First-principles data

When Mn substituting for Mo (4-fold site) in beta′-MoO3 (P21/c) (1 in 8) is calculated with hybrid DFT (HSE06) (remark: doubtful), the calculated largest energy gap near the Fermi level is 1.864 eV. In experiments on undoped MoO3 (Pnma), the optical gap is 3.05 eV (direct edge, optical spectra).
When Ba$_{2}$LaTaO$_{6}$ (R$\bar{3}$, no. 148) is calculated with hybrid DFT (HSE06), the calculated largest energy gap near the Fermi level is 5.186 eV and the calculated energy gap between occupied and unoccupied states is 5.186 eV.
We ran vdW-DF-cx on a P dopant on a C site ($\mathrm{P_{C}}$) in Rb$_{2}$HgC$_{4}$N$_{4}$ (Fd$\bar{3}$m, no. 227) (sublattice concentration 1/16) and found that its calculated largest energy gap near the Fermi level is 2.921 eV and its calculated energy gap between occupied and unoccupied states is 0.663 eV.
We ran PBEsol0 on Cu$_{6}$TaVTe$_{8}$ (P$\bar{4}$m2, no. 115) and found that its calculated largest energy gap near the Fermi level is 2.065 eV and its calculated energy gap between occupied and unoccupied states is 2.065 eV.
We ran hybrid DFT (HSE06) on an As dopant on a S site ($\mathrm{As_{S}}$) in Zn$_{4}$SSe$_{3}$ (P$\bar{4}$3m, no. 215) (sublattice concentration 1/4) and found that its calculated largest energy gap near the Fermi level is 2.288 eV and its calculated energy gap between occupied and unoccupied states is 0.000 eV.
We ran hybrid DFT (HSE06) on Y$_{4}$S$_{3}$O$_{4}$ (Amm2, no. 38) and found that its calculated largest energy gap near the Fermi level is 3.078 eV and its calculated energy gap between occupied and unoccupied states is 3.078 eV.
When tetragonal AgGaS$_{2}$ is calculated with BEEF-vdW, the calculated largest energy gap near the Fermi level is 1.234 eV and the calculated energy gap between occupied and unoccupied states is 1.234 eV. Experimentally, it has a band gap of 2.55 eV (chalcopyrite).
We ran r²SCAN+D3(BJ)-ATM on a Li dopant on a Sn site ($\mathrm{Li_{Sn}}$) in Cd$_{2}$SnO$_{4}$ (Pbam, no. 55) (sublattice concentration 1/4) and found that its calculated largest energy gap near the Fermi level is 1.180 eV and its calculated energy gap between occupied and unoccupied states is 0.000 eV.
We ran hybrid DFT (HSE06) on CaMnSi$_{2}$O$_{6}$ (C2/c, no. 15) (remark: not the ground state) and found that its calculated largest energy gap near the Fermi level is 4.412 eV, its calculated energy gap between occupied and unoccupied states is 4.412 eV and its maximum site-projected spin moment is 4.408 Bohr magnetons.
When TlSbSe$_{2}$ (P1, no. 1) is calculated with DFT-PBEsol, the calculated largest energy gap near the Fermi level is 0.364 eV and the calculated energy gap between occupied and unoccupied states is 0.364 eV. In experiments on TlSbSe2 (monoclinic, P21), the band gap is 0.82 eV (single crystal).
When RbVOBr$_{4}$ (C2, no. 5) is calculated with HLE17, the calculated largest energy gap near the Fermi level is 0.994 eV and the calculated energy gap between occupied and unoccupied states is 0.845 eV.
We ran DFT (LDA) on Cl substituting for Se (site 1 of 4) in MgCd3Se4 (P3m1) (1 in 16) and found that its calculated largest energy gap near the Fermi level is 0.530 eV and its calculated energy gap between occupied and unoccupied states is 0.000 eV.
When a neutral missing C atom ($\mathrm{V_{C}}$) (site 3 of 3) in GaSi$_{3}$C$_{3}$N (Pm, no. 6) (32-atom simulation cell) is calculated with DFT (LDA), the calculated largest energy gap near the Fermi level is 1.333 eV and the calculated energy gap between occupied and unoccupied states is 0.878 eV.
When ZnIn$_{3}$AsSe$_{4}$ (P1, no. 1) is calculated with RS-DDH+SOC, the calculated largest energy gap near the Fermi level is 1.586 eV and the calculated energy gap between occupied and unoccupied states is 1.586 eV.
When a N dopant on an O site ($\mathrm{N_{O}}$) (site 1 of 3) in BaTiV$_{2}$O$_{8}$ (C2/m, no. 12) (sublattice concentration 1/32) is calculated with hybrid DFT (HSE06), the calculated largest energy gap near the Fermi level is 2.120 eV, the calculated energy gap between occupied and unoccupied states is 2.120 eV, the net spin magnetisation per cell is 1 Bohr magnetons and the maximum site-projected spin moment is 0.634 Bohr magnetons.
When InGa7P8 (Amm2) is calculated with DFT (r2SCAN), the calculated largest energy gap near the Fermi level is 1.803 eV and the calculated energy gap between occupied and unoccupied states is 1.803 eV.
When a Si dopant on an As site ($\mathrm{Si_{As}}$) (site 1 of 4) in Ga$_{2}$AlAs$_{2}$Sb (P3m1, no. 156) (sublattice concentration 1/12) is calculated with hybrid DFT (HSE06), the calculated largest energy gap near the Fermi level is 0.440 eV and the calculated energy gap between occupied and unoccupied states is 0.000 eV.
We ran DD-RSH-CAM on a C dopant on a N site ($\mathrm{C_{N}}$) (site 4 of 7) in Al$_{2}$B$_{5}$N$_{7}$ (R3m, no. 160) (C doping level: 3.57%) (remark: doubtful: the moment doesn't fit the electron count, so bands are partly filled on this k-mesh) and found that its calculated largest energy gap near the Fermi level is 3.494 eV, its calculated energy gap between occupied and unoccupied states is 0.000 eV, its net spin magnetisation per cell is 0.555 Bohr magnetons and its maximum site-projected spin moment is 0.082 Bohr magnetons.
We ran PBE0 on Rb$_{2}$ZrCl$_{2}$I$_{4}$ (C2/m, no. 12) and found that its calculated largest energy gap near the Fermi level is 3.655 eV and its calculated energy gap between occupied and unoccupied states is 3.655 eV.
When ScGa$_{3}$Al$_{2}$N$_{6}$ (R3, no. 146) is calculated with hybrid DFT (HSE06), the calculated largest energy gap near the Fermi level is 3.971 eV and the calculated energy gap between occupied and unoccupied states is 3.971 eV.
We ran GFN1-xTB (tight binding) on an Au dopant on a Si site ($\mathrm{Au_{Si}}$) in zinc-blende SiGe (Au doping level: 25%) and found that its calculated largest energy gap near the Fermi level is 0.260 eV and its calculated energy gap between occupied and unoccupied states is 0.000 eV. In the lab, Si0.5Ge0.5 (alloy, amorphous) shows an optical gap of 1.43 eV (film, hydrogenated a-Si,Ge:H, about 50 at.% Ge, magnetron sputtered, Tauc plot).
We ran DFT (LDA) on Al$_{5}$NAs$_{4}$ (Cm, no. 8) and found that its calculated largest energy gap near the Fermi level is 0.546 eV and its calculated energy gap between occupied and unoccupied states is 0.546 eV.
When TiMnO$_{4}$ (P2$_{1}$/c, no. 14) is calculated with DD-RSH-CAM, the calculated largest energy gap near the Fermi level is 2.465 eV, the calculated energy gap between occupied and unoccupied states is 2.465 eV and the maximum site-projected spin moment is 2.897 Bohr magnetons.
When a neutral missing Cd atom ($\mathrm{V_{Cd}}$) in CdHg$_{3}$Te$_{4}$ (I$\bar{4}$2m, no. 121) (32-atom simulation cell) is calculated with hybrid DFT (HSE06), the calculated largest energy gap near the Fermi level is 0.430 eV and the calculated energy gap between occupied and unoccupied states is 0.000 eV.